amorphous SiO2 with 4.1 OH per nm², tetrakis(dimethylamido)hafnium adsorbed on a full inhibitor layer of 1,2,4-triazole (bound by triazole + OH* → C2H2N3* + H2O; 3.4 per nm²), 1.45 nm² cell, gas at 10 Pa / transition-state theory on HSE06-D3(BJ)//r2SCAN+rVV10 (remark: not checked against measurements; one patch of a glass that a learned potential made; the slab has a lower form; with estimated vibrations) / log10 of the fractional coverage of physisorbed or chemisorbed intact molecules in equilibrium with the gas at 250 °C, not counting reactions: -9.0
a-Si3N4 slab terminated by NH2 (4.3 nm⁻²) and NH (4.3 nm⁻²), 1,2-ethanedithiol adsorbed, cell footprint 1.16 nm², gas pressure set to 10 Pa / transition-state theory on r2SCAN+rVV10 (remark: not checked against measurements; one patch of a glass that a learned potential made; the slab has a lower form) / log10 of the fractional coverage of physisorbed or chemisorbed intact molecules in equilibrium with the gas at 250 °C, not counting reactions: -5.5
amorphous Al2O3 with 7.2 OH per nm², MoO2Br2 adsorbed on a full inhibitor layer of bis(dimethylamino)dimethylsilane (bound by SiMe2(NMe2)2 + H* → SiC4H12N* + C2H7N; 1.8 per nm²), less one molecule per cell,, 1.11 nm² cell, gas at 10 Pa / transition-state theory on rev-vdW-DF2//r2SCAN+rVV10 (remark: not checked against measurements; one patch of a glass that a learned potential made; the slab has a lower form; with estimated vibrations) / log10 of the fractional coverage of physisorbed or chemisorbed intact molecules in equilibrium with the gas at 400 °C, not counting reactions: -5.5
bare ruthenium(0001), HfCl4 adsorbed on a full inhibitor layer of 2,2,6,6-tetramethyl-3,5-heptanedione (enol) (bound by Hthd → C11H19O2* + ½ H2; 1.9 per nm²), cell footprint 1.57 nm², gas pressure set to 10 Pa / transition-state theory on rev-vdW-DF2//r2SCAN+rVV10 (remark: not checked against measurements; with estimated vibrations) / log10 of the fractional coverage of physisorbed or chemisorbed intact molecules in equilibrium with the gas at 250 °C, not counting reactions: -9.5
bare tungsten(110), methoxo(methyl)bis(methylcyclopentadienyl)hafnium adsorbed on a full inhibitor layer of butanethiol (bound by BuSH → C4H9* + S* + ½ H2; 2.7 per nm²), less one molecule per cell,, cell footprint 1.48 nm², gas pressure set to 10 Pa / transition-state theory on rev-vdW-DF2//r2SCAN+rVV10 (remark: not checked against measurements; with estimated vibrations) / log10 of the fractional coverage of physisorbed or chemisorbed intact molecules in equilibrium with the gas at 250 °C, not counting reactions: -6.5
bare molybdenum(110), (cyclopentadienyl)trimethoxohafnium adsorbed, cell footprint 1.12 nm², gas pressure set to 10 Pa / transition-state theory on rev-vdW-DF2//r2SCAN+rVV10 (remark: this method missed its lab check on desorption) / log10 of the fractional coverage of physisorbed or chemisorbed intact molecules in equilibrium with the gas at 250 °C, not counting reactions: 0.0
amorphous HfO2 film surface with an areal OH density of 6.7/nm², tricarbonyl(trimethylenemethane)ruthenium adsorbed on a full inhibitor layer of butylphosphonic acid (bound by BuPO3H2 + OH* → PC4H10O3* + H2O; 3.3 per nm²), less one molecule per cell,, cell footprint 1.19 nm², gas pressure set to 10 Pa / transition-state theory on r2SCAN+rVV10 (remark: not checked against measurements; one patch of a glass that a learned potential made; with estimated vibrations) / log10 of the fractional coverage of physisorbed or chemisorbed intact molecules in equilibrium with the gas at 250 °C, not counting reactions: -6.0
hydroxylated (-111) surface of monoclinic ZrO2, with 4.5 bridging OH groups per nm², acetylacetone (enol) adsorbed, cell footprint 1.33 nm², gas pressure set to 10 Pa / transition-state theory on rev-vdW-DF2//r2SCAN+rVV10 (remark: not checked against measurements) / log10 of the fractional coverage of physisorbed or chemisorbed intact molecules in equilibrium with the gas at 250 °C, not counting reactions: -5.3
bare TiSi2 (C54) (001), MoCl5 adsorbed on a full inhibitor layer of trimethoxy(propyl)silane (bound by Si(nPr)(OMe)3 → SiC5H13O2* + CH3O*; 1.3 per nm²), cell footprint 1.57 nm², gas pressure set to 10 Pa / transition-state theory on r2SCAN+rVV10 (remark: not checked against measurements; the inhibitors move aside, over an unknown barrier; the slab has a lower form; with estimated vibrations) / log10 of the fractional coverage of physisorbed or chemisorbed intact molecules in equilibrium with the gas at 400 °C, not counting reactions: 0.0
bare TiN(100) surface, MoCl5 adsorbed on a full inhibitor layer of acetylacetone (enol) (bound by Hacac → C5H7O2* + ½ H2; 3.4 per nm²), less one molecule per cell,, cell footprint 1.78 nm², gas pressure set to 10 Pa / transition-state theory on optB88-vdW//r2SCAN+rVV10 (remark: not checked against measurements; with estimated vibrations) / log10 of the fractional coverage of physisorbed or chemisorbed intact molecules in equilibrium with the gas at 400 °C, not counting reactions: 0.0
bare Cu(111), RuO4 adsorbed on a full inhibitor layer of 2,2,6,6-tetramethyl-3,5-heptanedione (enol) (bound by Hthd → C11H19O2* + ½ H2; 1.3 per nm²), 1.48 nm² cell, gas at 10 Pa / transition-state theory on optB88-vdW//r2SCAN+rVV10 (remark: not checked against measurements; the inhibitors move aside, over an unknown barrier; with estimated vibrations) / log10 of the fractional coverage of physisorbed or chemisorbed intact molecules in equilibrium with the gas at 250 °C, not counting reactions: 0.0